Relaxed structures from a DFT study of an N vacancy near the interface of Si3N4 on Si(111)

They can include metastable forms and reference structures, such as a clean host or a free molecule. Learned potentials proposed many of the starting structures, and made any amorphous part.

A periodic cell (H25N82Si172, charge -1), relaxed in r2SCAN:
279
Lattice="11.5491 0 0 0 13.3358 0 -0.9832 0.6514 26.3475" pbc="T T T"
Si 7.398 6.508 0.445
Si 1.581 3.4 0.493
Si 11.109 6.685 0.461
Si 3.586 6.927 0.568
Si 11.194 0.321 0.719
Si 5.248 3.603 0.685
Si 1.767 10.183 0.661
Si 5.665 10.214 0.712
Si 3.459 0.195 0.774
Si 9.291 10.236 0.926
Si 9.312 3.397 0.997
Si 7.472 0.19 1.129
Si 1.611 5.694 1.184
Si 11.289 8.997 1.244
Si 7.446 8.851 1.389
Si 5.414 5.76 1.524
Si 3.662 9.097 1.465
Si 1.544 12.396 1.492
Si 5.442 12.411 1.543
Si 3.458 2.39 1.569
Si 7.229 2.479 1.6
Si 9.291 5.671 1.597
Si 11.291 2.416 1.716
Si 9.407 12.42 1.797
Si 1.639 5.671 3.671
Si 11.292 8.982 3.706
Si 3.604 9.027 3.828
Si 7.418 8.959 3.795
Si 3.531 2.372 3.912
Si 7.356 2.401 3.939
Si 5.482 5.728 3.887
Si 9.32 5.695 3.933
Si 1.603 12.37 3.867
Si 5.459 12.388 3.888
Si 11.275 2.365 4.026
Si 9.398 12.371 4.08
Si 3.537 4.6 4.636
Si 1.653 7.877 4.553
Si 9.367 7.925 4.633
Si 3.546 11.243 4.625
Si 7.396 11.222 4.606
Si 1.642 1.234 4.741
Si 5.457 1.265 4.711
Si 7.385 4.605 4.716
Si 11.284 4.61 4.664
Si 5.494 7.93 4.689
Si 11.3 11.17 4.673
Si 9.299 1.286 4.75
Si 3.558 4.563 7.021
Si 11.258 4.573 7.035
Si 1.647 7.854 6.956
Si 5.483 7.909 7.045
Si 9.342 7.891 7
Si 3.571 11.222 6.977
Si 7.392 11.23 6.982
Si 11.285 11.201 7.009
Si 1.651 1.229 7.085
Si 5.485 1.248 7.06
Si 9.307 1.25 7.098
Si 7.407 4.58 7.06
Si 1.659 10.086 7.734
Si 9.323 10.117 7.737
Si 1.625 3.47 7.849
Si -0.288 6.777 7.817
Si 3.566 6.764 7.822
Si 7.401 6.796 7.821
Si 5.487 10.133 7.827
Si 3.584 13.424 7.798
Si 11.254 13.44 7.792
Si 5.498 3.471 7.868
Si 9.318 3.467 7.883
Si 7.38 13.443 7.863
Si 1.662 10.097 10.062
Si 9.322 10.096 10.067
Si -0.284 13.435 10.14
Si 3.611 13.402 10.129
Si 1.619 3.467 10.222
Si -0.301 6.735 10.184
Si 3.575 6.718 10.193
Si 7.377 6.757 10.176
Si 5.503 10.115 10.2
Si 9.301 3.434 10.264
Si 5.535 3.457 10.256
Si 7.378 13.424 10.253
Si 3.579 2.297 10.828
Si -0.284 9.002 10.776
Si 3.551 8.963 10.845
Si 1.67 12.321 10.85
Si 7.443 8.973 10.93
Si 9.342 12.291 10.881
Si -0.31 2.306 10.987
Si 9.271 5.674 11.014
Si 1.636 5.695 11.071
Si 5.498 5.666 11.136
Si 5.461 12.303 11.109
Si 7.407 2.28 11.17
Si 3.584 2.297 13.121
Si -0.258 9.014 13.077
Si 3.526 8.986 13.153
Si 9.344 12.249 13.206
Si 1.68 12.362 13.18
Si -0.333 2.31 13.347
Si 7.473 8.937 13.28
Si 9.213 5.596 13.382
Si 1.605 5.71 13.474
Si 5.418 12.262 13.538
Si 7.405 2.241 13.642
Si 5.509 5.646 13.586
Si -0.209 11.222 13.909
Si 1.666 1.261 13.987
Si -0.379 4.571 14.035
Si 9.473 7.849 14.004
Si 3.525 4.435 14.084
Si 1.595 8.031 14.097
Si 5.448 8.014 14.057
Si 7.445 11.142 14.054
Si 3.425 11.091 14.152
Si 9.466 0.975 14.252
Si 5.288 1.151 14.35
Si 7.405 4.484 14.563
H 7.631 11.035 15.531
N 0.156 11.286 15.649
N 1.927 1.398 15.696
N 3.488 3.827 15.684
N 10.023 8.112 15.733
N 5.365 8.687 15.659
H 7.156 1.982 15.831
N 1.283 8.614 15.79
H 10.14 9.129 15.799
N 3.081 10.61 15.842
N 9.834 13.627 15.859
N 4.748 1.196 16.082
Si 3.296 2.205 16.311
H -0.555 2.693 16.326
Si 10.769 5.01 16.308
H 6.081 8.324 16.288
Si 1.419 10.258 16.348
H 1.518 0.725 16.35
N 0.558 6 16.568
Si 0.199 7.591 16.587
Si 4.316 9.626 16.654
Si -0.588 12.458 16.688
N 7.157 2.172 16.833
N 10.409 3.38 16.789
N 9.436 5.911 17.044
Si 7.016 3.888 17.096
Si 8.748 13.428 17.213
Si 3.958 4.374 17.268
N 7.039 13.007 17.296
Si 5.904 1.112 17.399
Si 9.395 7.579 17.358
N 5.582 4.554 17.497
H 3.245 7.684 17.499
H 8.061 8.147 17.455
H 2.021 5.645 17.57
H 3.524 12.461 17.607
H 8.885 5.343 17.685
N 5.233 10.603 17.71
N 9.675 11.991 17.701
N 0.66 13.114 17.749
N 3.631 8.573 17.808
N 3.206 2.841 17.888
N 2.942 5.53 18.033
N -0.621 8.218 18.031
N 1.007 10.475 18.049
Si 6.632 11.505 18.09
H 0.371 0.653 18.181
Si 9.674 2.845 18.224
N 9.366 1.164 18.411
N 8.217 3.853 18.474
N 3.231 12.203 18.545
N 7.876 10.385 18.559
Si 1.56 11.999 18.748
N 5.103 1.435 19.022
H 0.098 3.688 19.141
Si 0.074 9.393 19.068
Si 4.458 11.182 19.208
Si 9.244 11.261 19.159
Si 4.434 8.416 19.313
N -0.601 2.999 19.397
N 6.106 8.164 19.356
Si 3.72 2.556 19.453
N 5.894 12.088 19.526
H 7.334 1.125 19.563
Si 3.057 5.604 19.724
Si 7.433 9.198 19.681
Si 8.708 0.732 19.929
H 1.554 1.896 19.923
N 8.38 7.728 19.966
N 10.346 10.211 20.025
Si 7.76 4.272 20.079
N 3.685 7.154 20.142
Si 5.562 13.606 20.191
N 4.026 4.162 20.256
N 6.538 5.457 20.255
N 4.102 9.847 20.284
N 8.599 12.391 20.319
Si 6.838 7.051 20.448
N 1.177 9.04 20.371
N 2.393 1.971 20.496
N 1.507 6.138 20.533
N 1.492 12.005 20.475
H 9.155 7.716 20.617
Si 2.189 7.713 20.832
N 9.236 4.569 20.902
Si 10.349 3.228 20.962
N 9.179 1.868 21.148
N 6.773 3.264 21.122
Si 5.483 4.426 21.177
N 7.211 9.959 21.209
N 4.352 12.988 21.289
Si 1.347 10.517 21.393
N 6.536 0.713 21.58
Si 2.753 12.532 21.644
Si 7.734 11.567 21.706
N 0.294 3.948 21.774
Si 10.191 10.118 21.796
Si 7.596 2.017 21.934
Si 0.627 5.609 21.886
Si 3.755 9.671 22.046
N 6.464 7.376 22.144
Si 2.046 1.965 22.21
N 2.714 8.275 22.389
N 2.726 10.957 22.364
Si 9.387 5.079 22.494
N 10.674 6.242 22.512
Si 6.601 8.997 22.532
N 0.131 10.456 22.534
N 9.113 11.206 22.611
Si 5.481 13.17 22.585
N 5.172 4.977 22.844
N 9.595 8.735 22.791
N 2.397 13.691 22.793
N 6.529 11.928 23.014
H 2.563 5.496 23.094
N 5.074 9.585 23.062
N 0.572 1.955 23.186
N 3.31 2.706 23.247
N 8.016 5.531 23.308
N 1.646 5.9 23.284
N 9.923 3.675 23.414
Si 6.416 6.14 23.362
Si 0.069 3.563 23.479
N 7.781 1.967 23.642
Si 10.455 7.5 23.651
Si 1.948 7.559 23.776
Si 8.891 9.964 23.805
N 4.944 0.596 24.03
Si 3.278 1.098 24.038
Si 4.371 3.871 23.983
N 7.276 9.56 24.089
Si 5.937 10.68 24.066
N 0.401 8.222 24.154
Si 0.175 9.963 24.186
Si 6.341 1.564 24.549
Si 9.094 2.712 24.572
Si 0.559 1.738 24.891
N 5.578 3.015 24.882
N 10.161 10.219 24.927
Si 8.316 5.721 24.985
H 3.889 7.958 24.97
H 2.041 11.171 24.982
N 6.692 6.461 25.147
N 9.649 6.884 25.129
N 0.605 3.512 25.163
H 6.266 3.697 25.198
N 2.939 7.663 25.176
H 4.917 12.271 25.222
N 10.321 1.492 25.343
H 3.297 5.557 25.312
N 1.133 10.834 25.278
H 10.136 11.16 25.302
N 2.133 1.018 25.389
N 3.836 4.702 25.377
N 5.045 11.269 25.381
N 8.501 4.06 25.598
H 7.652 13.348 25.575
N 7.071 0.797 25.846
H 8.102 11.284 25.843

A periodic cell (H25N82Si172, charge -1), relaxed in r2SCAN:
279
Lattice="11.5491 0 0 0 13.3358 0 -0.9832 0.6514 26.3475" pbc="T T T"
Si 7.431 6.501 0.442
Si 1.615 3.385 0.494
Si 11.142 6.679 0.451
Si 3.614 6.918 0.563
Si 11.226 0.31 0.73
Si 5.278 3.597 0.697
Si 1.79 10.175 0.654
Si 5.692 10.2 0.704
Si 3.494 0.184 0.774
Si 9.322 10.234 0.928
Si 9.344 3.385 1.001
Si 7.499 0.183 1.138
Si 1.64 5.686 1.18
Si 11.318 8.994 1.26
Si 7.476 8.849 1.392
Si 5.444 5.759 1.524
Si 3.687 9.092 1.46
Si 1.575 12.391 1.492
Si 5.472 12.403 1.536
Si 3.487 2.383 1.575
Si 7.26 2.475 1.609
Si 9.324 5.665 1.59
Si 11.324 2.411 1.721
Si 9.436 12.419 1.807
Si 1.662 5.694 3.672
Si 11.317 9.014 3.724
Si 3.629 9.048 3.827
Si 7.442 8.982 3.8
Si 3.552 2.394 3.92
Si 7.381 2.423 3.949
Si 5.508 5.749 3.891
Si 9.346 5.718 3.931
Si 1.625 12.397 3.866
Si 5.482 12.411 3.882
Si 11.299 2.387 4.032
Si 9.42 12.397 4.089
Si 3.558 4.625 4.642
Si 1.678 7.903 4.556
Si 9.391 7.95 4.636
Si 3.567 11.273 4.612
Si 7.415 11.251 4.606
Si 5.479 1.289 4.715
Si 7.413 4.63 4.724
Si 11.308 4.634 4.666
Si 5.52 7.952 4.695
Si 11.325 11.212 4.693
Si 1.663 1.26 4.752
Si 9.324 1.313 4.765
Si 3.575 4.606 7.032
Si 11.277 4.614 7.037
Si 1.669 7.903 6.961
Si 9.365 7.939 7.005
Si -0.244 11.275 7.032
Si 3.581 11.277 6.957
Si 7.402 11.281 6.98
Si 1.667 1.278 7.098
Si 5.502 1.293 7.065
Si 9.327 1.297 7.117
Si 7.433 4.622 7.071
Si 5.509 7.949 7.055
Si 1.679 10.145 7.725
Si 9.34 10.178 7.721
Si -0.266 6.82 7.814
Si 3.586 6.81 7.827
Si 7.431 6.836 7.837
Si 5.487 10.187 7.803
Si 3.599 13.473 7.805
Si 1.64 3.517 7.865
Si 5.518 3.517 7.874
Si 9.345 3.513 7.905
Si -0.275 13.519 7.856
Si 7.395 13.493 7.876
Si 1.675 10.18 10.046
Si 9.337 10.182 10.043
Si 3.617 13.47 10.137
Si 1.626 3.53 10.245
Si -0.282 6.801 10.179
Si 3.6 6.781 10.2
Si 7.417 6.813 10.197
Si 5.483 10.19 10.164
Si -0.269 13.562 10.228
Si 5.553 3.516 10.263
Si 9.33 3.497 10.293
Si 7.388 13.491 10.27
Si -0.268 9.079 10.723
Si 3.591 2.366 10.843
Si 3.546 9.029 10.841
Si 7.429 9.066 10.843
Si 1.679 12.397 10.877
Si 9.358 12.37 10.892
Si 5.526 5.726 11.141
Si 9.32 5.724 11.056
Si 1.653 5.759 11.056
Si 5.461 12.366 11.113
Si 7.426 2.352 11.188
Si -0.292 2.452 11.153
Si -0.31 9.087 13.005
Si 3.575 2.372 13.138
Si 3.466 9.064 13.151
Si 7.37 9.1 13.156
Si 9.365 12.366 13.214
Si 1.658 12.462 13.21
Si 9.218 5.766 13.437
Si 1.684 5.816 13.45
Si 5.39 12.341 13.548
Si -0.317 2.629 13.593
Si 5.554 5.716 13.589
Si 7.432 2.328 13.663
Si 9.322 8.067 13.898
Si -0.217 11.272 13.892
Si 1.636 1.379 14.035
Si 5.416 8.088 14.001
Si 7.432 11.264 14.021
Si 3.576 4.505 14.099
Si 1.517 8.101 14.074
Si 3.393 11.147 14.168
Si 9.52 1.101 14.285
Si 5.295 1.228 14.339
Si -0.332 5.112 14.396
Si 7.46 4.576 14.6
H 7.616 11.057 15.49
N 9.691 8.341 15.575
N 5.392 8.729 15.614
N 0.171 11.307 15.625
N 1.955 1.443 15.739
N 3.531 3.876 15.695
H 7.142 2.029 15.81
N 1.049 8.553 15.768
N 3.03 10.516 15.824
N 9.846 13.634 15.853
N -0.35 6.025 15.961
H 9.308 9.176 16.006
N 4.768 1.23 16.074
H 6.163 8.408 16.197
Si 3.331 2.25 16.32
Si -0.408 7.744 16.295
Si 1.351 10.187 16.313
H 1.543 0.768 16.387
H -0.459 2.796 16.437
Si 4.308 9.59 16.628
Si -0.574 12.462 16.664
N 7.169 2.201 16.816
N 10.413 3.459 16.811
Si 7.074 3.924 17.127
Si 8.752 13.4 17.185
Si 4.022 4.413 17.281
N 7.04 12.998 17.265
Si 5.928 1.128 17.38
Si -0.158 4.933 17.375
N 5.64 4.616 17.509
H 8.406 7.268 17.518
H 3.221 7.639 17.514
H 3.539 12.427 17.588
N 5.238 10.566 17.686
N 9.681 11.958 17.66
H 1.966 5.243 17.787
N 3.673 8.512 17.788
N 0.661 13.095 17.756
N 3.28 2.875 17.898
N 2.962 5.541 18.041
N 10.844 8.223 18.001
N 1.011 10.44 18.021
Si 6.637 11.487 18.04
H 0.353 0.613 18.218
Si 9.667 2.804 18.198
N 9.35 1.12 18.393
N 8.214 3.782 18.507
Si 9.513 7.168 18.482
N 7.893 10.337 18.494
N 3.244 12.164 18.524
N 10.302 5.7 18.581
Si 1.571 11.964 18.72
N 5.133 1.411 19.018
Si 0.111 9.351 19.02
H 0.189 3.451 19.134
Si 9.272 11.218 19.112
Si 4.476 11.148 19.184
N 6.174 8.098 19.336
Si 4.474 8.369 19.286
N -0.603 2.864 19.419
H 10.154 5.194 19.444
Si 3.765 2.542 19.456
N 5.92 12.046 19.498
H 7.336 1.066 19.558
Si 7.424 9.205 19.635
Si 3.113 5.571 19.734
Si 8.717 0.68 19.91
H 1.614 1.793 19.915
N 8.537 7.7 19.968
N 10.373 10.171 19.996
Si 7.776 4.177 20.093
N 3.751 7.121 20.151
Si 5.602 13.57 20.171
N 4.069 4.131 20.288
N 6.594 5.402 20.274
N 1.209 8.996 20.341
N 4.159 9.799 20.264
N 8.613 12.332 20.279
Si 6.853 6.993 20.445
N 2.438 1.946 20.493
N 1.52 11.967 20.453
N 1.573 6.097 20.551
Si 2.232 7.677 20.82
H 9.107 7.826 20.813
N 9.252 4.463 20.933
Si 10.377 3.121 20.981
N 9.188 1.783 21.161
N 6.783 3.205 21.159
Si 5.516 4.384 21.206
N 7.253 9.902 21.178
N 4.382 12.951 21.265
Si 1.381 10.478 21.365
N 6.579 0.643 21.575
Si 2.782 12.501 21.621
Si 7.757 11.537 21.675
N 0.325 3.902 21.773
Si 10.231 10.108 21.766
Si 7.622 1.952 21.949
Si 0.665 5.563 21.878
Si 3.788 9.628 22.026
N 6.554 7.34 22.12
Si 2.081 1.937 22.205
N 2.765 10.919 22.334
N 2.741 8.243 22.377
Si 9.427 5.017 22.506
N 10.699 6.202 22.485
Si 6.635 8.962 22.517
N 0.166 10.433 22.512
N 9.134 11.174 22.581
Si 5.501 13.121 22.569
N 9.625 8.701 22.742
N 2.433 13.657 22.78
N 5.21 4.961 22.859
N 5.106 9.523 23.047
N 6.54 11.864 22.983
H 2.576 5.447 23.122
N 0.609 1.917 23.19
N 3.344 2.677 23.246
N 8.06 5.492 23.312
N 1.662 5.865 23.293
N 9.963 3.625 23.424
Si 6.466 6.102 23.368
Si 0.11 3.526 23.484
Si 10.487 7.468 23.626
N 7.812 1.922 23.654
Si 1.975 7.528 23.766
Si 8.923 9.928 23.772
Si 3.31 1.063 24.031
Si 4.401 3.843 23.994
N 4.977 13.892 24.015
N 0.428 8.199 24.124
N 7.311 9.52 24.063
Si 5.962 10.63 24.053
Si 0.205 9.939 24.168
Si 6.367 1.525 24.551
Si 9.125 2.674 24.585
Si 0.594 1.706 24.897
N 5.603 2.976 24.881
N 10.185 10.176 24.894
Si 8.357 5.696 24.991
H 3.909 7.954 24.959
H 2.056 11.162 24.972
N 6.734 6.447 25.14
N 9.687 6.867 25.113
N 0.645 3.481 25.165
H 6.288 3.653 25.216
N 2.963 7.645 25.167
H 4.955 12.232 25.198
H 3.354 5.552 25.31
N 1.15 10.817 25.265
H 10.15 11.107 25.292
N 2.17 0.987 25.386
N 10.352 1.466 25.351
N 3.874 4.685 25.382
N 5.071 11.23 25.363
N 8.534 4.035 25.6
H 7.69 13.331 25.596
H 8.143 11.275 25.839
N 7.092 0.77 25.854

A periodic cell (H25N82Si172, charge +1), relaxed in HSE06:
279
Lattice="11.5491 0 0 0 13.3358 0 -0.9832 0.6514 26.3475" pbc="T T T"
Si 1.605 3.4 0.484
Si 7.429 6.511 0.457
Si 11.137 6.687 0.463
Si 3.605 6.919 0.569
Si 11.227 0.321 0.714
Si 5.278 3.602 0.697
Si 1.784 10.178 0.659
Si 5.69 10.21 0.712
Si 3.489 0.196 0.766
Si 9.322 10.237 0.929
Si 9.346 3.39 0.993
Si 7.497 0.193 1.137
Si 1.634 5.691 1.191
Si 11.316 8.997 1.265
Si 7.476 8.854 1.392
Si 5.44 5.761 1.526
Si 3.686 9.096 1.458
Si 1.573 12.397 1.482
Si 5.47 12.411 1.538
Si 3.48 2.392 1.563
Si 7.261 2.482 1.603
Si 9.323 5.666 1.591
Si 11.326 2.415 1.711
Si 9.438 12.427 1.793
Si 1.668 5.687 3.674
Si 11.326 9.007 3.721
Si 3.639 9.042 3.824
Si 7.453 8.976 3.796
Si 3.558 2.388 3.91
Si 7.389 2.417 3.942
Si 5.514 5.743 3.89
Si 9.354 5.709 3.931
Si 1.634 12.391 3.857
Si 5.489 12.406 3.882
Si 11.308 2.379 4.023
Si 9.431 12.391 4.077
Si 3.568 4.616 4.634
Si 1.689 7.896 4.551
Si 9.402 7.942 4.628
Si 7.427 11.245 4.596
Si 3.575 11.264 4.606
Si 1.673 1.252 4.739
Si 5.486 1.283 4.705
Si 7.419 4.622 4.716
Si 11.316 4.624 4.66
Si 5.532 7.946 4.686
Si 11.335 11.204 4.682
Si 9.333 1.304 4.75
Si -0.256 4.596 7.029
Si 3.593 4.589 7.022
Si 1.687 7.888 6.954
Si 5.531 7.936 7.043
Si 9.385 7.924 6.995
Si -0.228 11.256 7.023
Si 3.599 11.257 6.953
Si 7.421 11.265 6.973
Si 1.683 1.259 7.085
Si 5.516 1.276 7.056
Si 9.342 1.277 7.102
Si 7.447 4.605 7.062
Si 1.694 10.127 7.719
Si 9.358 10.159 7.715
Si 1.659 3.497 7.848
Si -0.247 6.802 7.801
Si 3.612 6.796 7.804
Si 7.453 6.82 7.821
Si 5.508 10.169 7.798
Si -0.258 13.499 7.835
Si 3.614 13.453 7.791
Si 5.534 3.498 7.863
Si 9.359 3.492 7.882
Si 7.411 13.476 7.863
Si 1.697 10.153 10.041
Si 9.361 10.152 10.039
Si 3.638 13.437 10.123
Si 1.656 3.5 10.225
Si -0.254 6.778 10.167
Si 3.64 6.767 10.171
Si 7.444 6.797 10.181
Si 5.512 10.159 10.162
Si -0.246 13.526 10.205
Si 5.575 3.49 10.252
Si 9.342 3.463 10.267
Si 7.407 13.46 10.258
Si -0.243 9.051 10.727
Si 3.617 2.332 10.826
Si 3.571 9.004 10.835
Si 7.46 9.039 10.856
Si 9.381 12.343 10.875
Si 1.7 12.37 10.869
Si 1.699 5.737 11.006
Si 9.343 5.687 11.019
Si -0.273 2.419 11.102
Si 5.56 5.702 11.116
Si 5.481 12.334 11.098
Si 7.445 2.32 11.173
Si -0.265 9.048 13.014
Si 3.613 2.32 13.123
Si 3.503 9.03 13.148
Si 7.431 9.049 13.178
Si 9.392 12.313 13.194
Si 1.683 12.419 13.203
Si 9.292 5.712 13.402
Si 1.806 5.807 13.387
Si -0.278 2.531 13.53
Si 5.413 12.274 13.525
Si 5.604 5.715 13.563
Si 7.455 2.257 13.653
Si 9.391 7.997 13.911
Si -0.191 11.232 13.897
Si 1.675 1.332 14.02
Si 5.456 8.084 14.021
Si 7.465 11.223 14.022
Si 3.664 4.458 14.06
Si 1.562 8.068 14.085
Si -0.19 5.005 14.214
Si 3.406 11.108 14.165
Si 9.531 1.034 14.276
Si 5.301 1.146 14.332
Si 7.489 4.526 14.559
H 7.643 11.055 15.496
N 9.758 8.199 15.61
N 5.416 8.742 15.626
N 0.166 11.243 15.634
N 1.938 1.469 15.732
N 3.624 3.843 15.677
H 6.955 2.1 15.765
N 1.102 8.476 15.807
N 3.03 10.491 15.82
N -0.236 5.894 15.892
N 9.852 13.593 15.858
H 9.417 9.072 15.996
N 4.744 1.139 16.067
H 10.832 2.938 16.238
H 6.226 8.505 16.191
Si 3.358 2.199 16.289
Si -0.332 7.668 16.349
Si 1.363 10.147 16.329
H 1.518 0.804 16.386
Si 4.321 9.601 16.632
Si -0.568 12.41 16.668
N 7.009 2.26 16.768
N 10.134 3.437 16.774
Si 10.186 5.117 16.852
Si 7.092 3.925 17.111
Si 8.767 13.347 17.19
Si 3.928 4.382 17.266
N 7.042 13.016 17.27
Si 5.895 1.101 17.391
N 5.602 4.72 17.531
H 3.211 7.679 17.506
H 1.998 5.616 17.624
H 8.234 8.174 17.567
H 3.513 12.406 17.574
N 5.231 10.582 17.7
N 9.685 11.932 17.68
N 0.657 13.075 17.741
N 3.674 8.532 17.791
N 3.288 2.865 17.871
N 9.322 5.876 17.946
N 2.92 5.538 18.036
N 0.997 10.42 18.028
N -0.655 8.125 18.068
Si 6.618 11.517 18.058
H 0.314 0.573 18.21
Si 9.559 2.765 18.259
H 5.767 5.344 18.319
Si 9.263 7.464 18.326
N 9.327 1.092 18.394
N 7.86 10.399 18.543
N 3.223 12.163 18.515
N 8.078 3.659 18.557
Si 1.559 11.949 18.725
N 5.104 1.429 19.019
Si 0.1 9.348 19.049
H 0.045 3.638 19.087
Si 4.455 11.169 19.194
Si 9.253 11.237 19.153
Si 4.442 8.406 19.306
N -0.662 2.968 19.358
N 6.134 8.133 19.366
H 7.296 1.085 19.526
Si 3.748 2.554 19.457
N 5.887 12.086 19.493
Si 7.369 9.261 19.668
Si 3.047 5.599 19.755
Si 8.662 0.695 19.924
H 1.631 1.732 19.928
N 8.479 7.777 19.969
N 10.351 10.167 20.005
Si 7.762 4.222 20.126
N 3.701 7.139 20.134
N 4.058 4.182 20.229
N 6.553 5.45 20.219
Si 5.572 13.594 20.184
N 4.127 9.826 20.276
N 8.6 12.36 20.315
N 1.194 9.019 20.36
N 2.43 2.004 20.492
N 1.519 6.13 20.53
Si 6.846 7.041 20.471
N 1.512 11.978 20.455
Si 2.205 7.707 20.838
H 9.105 7.858 20.774
N 9.234 4.557 20.908
Si 10.342 3.214 20.95
N 9.148 1.864 21.107
N 6.757 3.277 21.19
Si 5.488 4.44 21.214
N 7.217 9.943 21.206
N 4.371 12.963 21.275
Si 1.362 10.498 21.382
N 6.555 0.696 21.565
Si 2.771 12.515 21.634
N 0.284 3.938 21.743
Si 7.748 11.556 21.71
Si 10.213 10.106 21.787
Si 0.626 5.593 21.88
Si 7.599 2.005 21.953
Si 3.768 9.653 22.045
N 6.541 7.363 22.139
Si 2.083 1.968 22.212
N 2.742 10.94 22.347
N 2.729 8.261 22.385
Si 9.406 5.052 22.506
N 10.68 6.228 22.503
Si 6.617 8.989 22.54
N 0.148 10.442 22.522
N 9.128 11.183 22.596
Si 5.495 13.159 22.576
N 9.604 8.715 22.759
N 2.429 13.691 22.772
N 5.18 5.007 22.855
N 6.537 11.908 22.992
H 2.56 5.464 23.102
N 5.091 9.561 23.056
N 0.612 1.958 23.175
N 3.346 2.706 23.236
N 8.043 5.514 23.32
N 1.648 5.884 23.264
N 9.938 3.636 23.388
Si 6.454 6.128 23.394
Si 0.085 3.553 23.465
N 7.81 1.934 23.647
Si 10.467 7.486 23.649
Si 1.955 7.537 23.775
Si 8.909 9.943 23.791
Si 3.304 1.095 24.032
Si 4.397 3.867 23.998
N 4.969 13.924 24.016
N 0.413 8.21 24.127
N 7.292 9.553 24.072
Si 5.951 10.669 24.063
Si 0.187 9.946 24.18
Si 6.366 1.55 24.554
Si 9.125 2.69 24.578
Si 0.592 1.746 24.888
N 5.609 3.006 24.866
N 10.171 10.176 24.91
Si 8.35 5.709 25.002
H 3.882 7.961 24.963
H 2.034 11.171 24.973
N 0.621 3.519 25.144
N 9.676 6.88 25.127
H 6.288 3.679 25.215
N 6.729 6.464 25.151
N 2.945 7.633 25.171
H 4.954 12.261 25.222
N 10.357 1.491 25.337
H 3.372 5.577 25.319
N 1.136 10.818 25.273
H 10.138 11.098 25.326
N 2.163 1.024 25.377
N 3.877 4.702 25.386
N 5.066 11.259 25.374
N 8.538 4.046 25.592
H 7.68 13.349 25.593
H 8.145 11.272 25.839
N 7.089 0.792 25.853
